Simulation summary

compound; symmetry; theory; result
MgScGaCl6; P-31c; r²SCAN+rVV10 shifted to the HSE06 gap; "long-wavelength refractive index 1.86; high-frequency dielectric constant 3.47; n(589 nm) 1.91; optical birefringence (λ → ∞) 0.007; birefringence at 589 nm 0.012; Abbe value 22"
Pd4Cu5As (palladium copper arsenide); C2/m; r2SCAN; "CIE L* 82; CIELAB a* 1; CIELAB yellow-blue coordinate b* 6; CIE 1976 a,b chroma 6"